## In8P7Sb in P-4m2, No. 115, fixed In8As7Sb cell
GGA-PBEsol results
arithmetic mean of the Voigt and Reuss shear moduli: 28.07 GPa
VRH Young's modulus: 68.02 GPa
C11: 80.77 GPa
C12: 11.11 GPa
C13: 26.18 GPa
C33: 65.57 GPa

## CsNaCd2P2 in P4mm, No. 99
GGA-PBEsol results
arithmetic mean of the Voigt and Reuss shear moduli: 12.16 GPa
VRH Young's modulus: 31.49 GPa
C11: 72.14 GPa
C12: 9.86 GPa
C13: 13.01 GPa

## La2Fe2Al2C in C2/m, No. 12
MACE-MPA-0 (machine-learned potential) results
remark: doubtful: it relaxed to a cell whose proportions differ from the given one's by over 8%
arithmetic mean of the Voigt and Reuss shear moduli: 25.81 GPa
VRH Young's modulus: 68.88 GPa
Voigt-Reuss-Hill Poisson ratio ν_VRH: 0.334
polycrystalline longitudinal sound velocity: 4.215 km s⁻¹
shear sound speed (polycrystalline): 2.102 km s⁻¹
elastic-constant Debye temperature TD: 265.5 K

## BeZn3Te4 in I-42m, No. 121
GGA-PBEsol results
arithmetic mean of the Voigt and Reuss shear moduli: 27.44 GPa
VRH Young's modulus: 70.21 GPa
C11: 77.99 GPa
C12: 40.99 GPa
C13: 40.80 GPa

## Ba2HfBiO6 in C2/m, No. 12
SevenNet-l3i5 (machine-learned potential) results
arithmetic mean of the Voigt and Reuss shear moduli: 56.50 GPa
VRH Young's modulus: 148.2 GPa
highest Gamma-point phonon wavenumber of the calculated cell: 696.0 cm-1
Voigt-Reuss-Hill Poisson ratio ν_VRH: 0.312
polycrystalline longitudinal sound velocity: 5.129 km s⁻¹
shear sound speed (polycrystalline): 2.682 km s⁻¹

## Cu2ZnGeS2Te2 in C2, No. 5
SevenNet-l3i5+D3(BJ) (machine-learned potential) results
arithmetic mean of the Voigt and Reuss shear moduli: 18.18 GPa
VRH Young's modulus: 49.90 GPa
Voigt-Reuss-Hill Poisson ratio ν_VRH: 0.373
polycrystalline longitudinal sound velocity: 4.052 km s⁻¹
shear sound speed (polycrystalline): 1.826 km s⁻¹
elastic-constant Debye temperature TD: 218.0 K

## Na2BrI in R-3m, No. 166
PBEsol+D3 results
arithmetic mean of the Voigt and Reuss shear moduli: 11.86 GPa
VRH Young's modulus: 30.13 GPa
energy difference ΔE with respect to the Imma phase: -5.82 meV/atom
Voigt-Reuss-Hill Poisson ratio ν_VRH: 0.271
polycrystalline longitudinal sound velocity: 3.192 km s⁻¹

## K2TaRuO6 in Fm-3m, No. 225
MACE-MPA-0 (machine-learned potential) results
remark: not the ground state
arithmetic mean of the Voigt and Reuss shear moduli: 85.51 GPa
VRH Young's modulus: 218.9 GPa
C11: 322.9 GPa
C12: 87.66 GPa
C44: 68.94 GPa
Voigt-Reuss-Hill Poisson ratio ν_VRH: 0.280

## FeRu3 in I4/mmm, No. 139
SevenNet-l3i5 (machine-learned potential) results
remark: not the ground state
arithmetic mean of the Voigt and Reuss shear moduli: 81.50 GPa
VRH Young's modulus: 222.5 GPa
C11: 329.8 GPa
C12: 278.8 GPa
C13: 225.4 GPa
C33: 353.3 GPa

## ScAuLiAl in F-43m
BEEF-vdW results
arithmetic mean of the Voigt and Reuss shear moduli: 53.35 GPa
VRH Young's modulus: 133.0 GPa
C11: 125.0 GPa
C12: 68.68 GPa
C44: 81.72 GPa

## V2Mn3CoGe2 in R3m, No. 160
MACE-MPA-0 (machine-learned potential) results
arithmetic mean of the Voigt and Reuss shear moduli: 81.19 GPa
VRH Young's modulus: 213.4 GPa
C11: 312.6 GPa
C12: 141.7 GPa
C13: 123.9 GPa
C33: 321.7 GPa

## Cd3Hg2S5 in Imm2, No. 44
Stillinger-Weber (force field) results
arithmetic mean of the Voigt and Reuss shear moduli: 33.81 GPa
VRH Young's modulus: 86.24 GPa
Voigt-Reuss-Hill Poisson ratio ν_VRH: 0.275
polycrystalline longitudinal sound velocity: 4.269 km s⁻¹
shear sound speed (polycrystalline): 2.378 km s⁻¹
elastic-constant Debye temperature TD: 269.8 K

## Sr6AgPt in P-3, No. 147
PET-OMat-S (machine-learned potential) results
arithmetic mean of the Voigt and Reuss shear moduli: 9.89 GPa
VRH Young's modulus: 24.92 GPa
highest Gamma-point phonon wavenumber of the calculated cell: 139.8 cm-1
ΔE relative to the R-3 configuration: 9.339 meV/atom
Voigt-Reuss-Hill Poisson ratio ν_VRH: 0.260
polycrystalline longitudinal sound velocity: 2.828 km s⁻¹

## Pb3CdS2Se2 in R3m, No. 160
PET-OMAD-S (machine-learned potential) results
arithmetic mean of the Voigt and Reuss shear moduli: 20.49 GPa
VRH Young's modulus: 54.73 GPa
C11: 76.71 GPa
C12: 40.44 GPa
C13: 46.57 GPa
C33: 78.77 GPa

## CdGePAs in P1, No. 1
PET-OMAD-S (machine-learned potential) results
arithmetic mean of the Voigt and Reuss shear moduli: 30.11 GPa
VRH Young's modulus: 78.31 GPa
highest Gamma-point phonon wavenumber of the calculated cell: 359.6 cm-1
ΔE relative to the Cc configuration: 3.357 meV/atom
Voigt-Reuss-Hill Poisson ratio ν_VRH: 0.301
polycrystalline longitudinal sound velocity: 4.532 km s⁻¹

## Ca4PSe2Cl in I4/mmm
MACE-MPA-0 (machine-learned potential) results
arithmetic mean of the Voigt and Reuss shear moduli: 28.34 GPa
VRH Young's modulus: 69.91 GPa
C11: 101.5 GPa
C12: 22.79 GPa
C13: 18.89 GPa
C33: 74.01 GPa

## BaIn2O4 in R-3m, No. 166
rev-vdW-DF2 results
arithmetic mean of the Voigt and Reuss shear moduli: 26.50 GPa
VRH Young's modulus: 72.43 GPa
C11: 103.2 GPa
C12: 69.24 GPa
C13: 80.46 GPa
C33: 185.7 GPa

## Ni3AgIn5 in I-4m2, No. 119
PET-OMat-S (machine-learned potential) results
arithmetic mean of the Voigt and Reuss shear moduli: 27.78 GPa
VRH Young's modulus: 74.35 GPa
C11: 115.7 GPa
C12: 58.95 GPa
C13: 54.67 GPa
C33: 120.4 GPa

## TaCu5 in C2/m
PET-OMat-S (machine-learned potential) results
arithmetic mean of the Voigt and Reuss shear moduli: 43.06 GPa
VRH Young's modulus: 117.7 GPa
Voigt-Reuss-Hill Poisson ratio ν_VRH: 0.367
polycrystalline longitudinal sound velocity: 4.393 km s⁻¹
shear sound speed (polycrystalline): 2.016 km s⁻¹
elastic-constant Debye temperature TD: 287.4 K

## zincblende MnN in F-43m, No. 216
r²SCAN results
arithmetic mean of the Voigt and Reuss shear moduli: 53.08 GPa
VRH Young's modulus: 150.1 GPa
C11: 361.4 GPa
C12: 255.3 GPa
C44: 53.11 GPa

## Pd10CdGaAs2 in Pmmm, No. 47
PET-OMAD-S (machine-learned potential) results
arithmetic mean of the Voigt and Reuss shear moduli: 58.90 GPa
VRH Young's modulus: 157.8 GPa
Voigt-Reuss-Hill Poisson ratio ν_VRH: 0.340
polycrystalline longitudinal sound velocity: 4.761 km s⁻¹
shear sound speed (polycrystalline): 2.346 km s⁻¹
elastic-constant Debye temperature TD: 314.7 K

## NbVRu3Sn2 in R3m, No. 160
PET-OMAD-S (machine-learned potential) results
arithmetic mean of the Voigt and Reuss shear moduli: 77.76 GPa
VRH Young's modulus: 205.9 GPa
C11: 296.0 GPa
C12: 150.7 GPa
C13: 138.6 GPa
C33: 304.2 GPa

## Ir3PtAl4 in P2/m, No. 10
PET-MAD-S 1.6 (machine-learned potential) results
arithmetic mean of the Voigt and Reuss shear moduli: 89.93 GPa
VRH Young's modulus: 233.1 GPa
Voigt-Reuss-Hill Poisson ratio ν_VRH: 0.296
polycrystalline longitudinal sound velocity: 4.887 km s⁻¹
shear sound speed (polycrystalline): 2.630 km s⁻¹
elastic-constant Debye temperature TD: 362.4 K

## TiNbMo2O6 in R3
PET-OMat-S (machine-learned potential) results
remark: doubtful: it relaxed to a cell whose proportions differ from the given one's by over 8%
arithmetic mean of the Voigt and Reuss shear moduli: 35.51 GPa
VRH Young's modulus: 100.3 GPa
C11: 214.6 GPa
C12: 169.5 GPa
C13: 185.5 GPa
C33: 223.6 GPa

## Gd3FeIn in Pm-3m, No. 221
PET-OMat-S (machine-learned potential) results
arithmetic mean of the Voigt and Reuss shear moduli: 11.81 GPa
VRH Young's modulus: 32.05 GPa
C11: 52.58 GPa
C12: 29.79 GPa
C44: 12.09 GPa
Voigt-Reuss-Hill Poisson ratio ν_VRH: 0.357

## Lu3InO6 in R-3, No. 148
SevenNet-0 (machine-learned potential) results
arithmetic mean of the Voigt and Reuss shear moduli: 60.05 GPa
VRH Young's modulus: 158.6 GPa
C11: 241.1 GPa
C12: 98.16 GPa
C13: 113.4 GPa
C33: 196.8 GPa

## C12H14N2O2Te4 in P2_1/c, No. 14
rVV10 results
arithmetic mean of the Voigt and Reuss shear moduli: 4.55 GPa
VRH Young's modulus: 12.16 GPa
Voigt-Reuss-Hill Poisson ratio ν_VRH: 0.337

## Ta8Ru3Zn in P4/mmm
MACE-MPA-0 (machine-learned potential) results
arithmetic mean of the Voigt and Reuss shear moduli: 59.62 GPa
VRH Young's modulus: 164.6 GPa
C11: 301.8 GPa
C12: 214.6 GPa
C13: 198.0 GPa
C33: 255.4 GPa

## VCo4Ga3 in P4/mmm, No. 123
PET-OMat-S (machine-learned potential) results
arithmetic mean of the Voigt and Reuss shear moduli: 61.43 GPa
VRH Young's modulus: 164.5 GPa
C11: 207.3 GPa
C12: 151.7 GPa
C13: 150.6 GPa
C33: 211.9 GPa

## LaHg2Tl in Fm-3m, No. 225
PET-MAD-S 1.6 (machine-learned potential) results
arithmetic mean of the Voigt and Reuss shear moduli: 9.41 GPa
VRH Young's modulus: 26.60 GPa
C11: 55.37 GPa
C12: 48.57 GPa
C44: 18.06 GPa
Voigt-Reuss-Hill Poisson ratio ν_VRH: 0.413

## Ta4C3 in R-3m, No. 166, fixed Hf4C3 cell
SevenNet-l3i5 (machine-learned potential) results
arithmetic mean of the Voigt and Reuss shear moduli: 85.40 GPa
VRH Young's modulus: 214.7 GPa
C11: 260.8 GPa
C12: 70.67 GPa
C13: 99.19 GPa
C33: 268.4 GPa

## K2LiCrH6 in P-3m1, No. 164
MACE-MPA-0 (machine-learned potential) results
arithmetic mean of the Voigt and Reuss shear moduli: 8.28 GPa
VRH Young's modulus: 21.08 GPa
C11: 37.82 GPa
C12: 13.08 GPa
C13: -7.50 GPa
C33: 67.51 GPa